{"compound": "amorphous AlF3", "system": "reaction Al* + 3 F* + PMe3(g) → Al vacancy + AlF3(PMe3)(g) at a top Al atom (originally bonded to 5 F), 1.39 nm² cell", "method": "RPBE//r²SCAN+rVV10", "remark": "not checked against measurements; one site of one small amorphous model", "overall reaction energy per atom removed [eV]": 1.12}
{"compound": "bulk ZrF4", "space_group": "C2/c", "system": "etch reaction ZrF4(s) + 2 pyridine(g) → ZrF4(py)2(g) (py = pyridine)", "method": "rev-vdW-DF2//r²SCAN+rVV10", "remark": "only r2SCAN+rVV10 has a lab check's verdict", "overall reaction energy per atom removed [eV]": -0.02}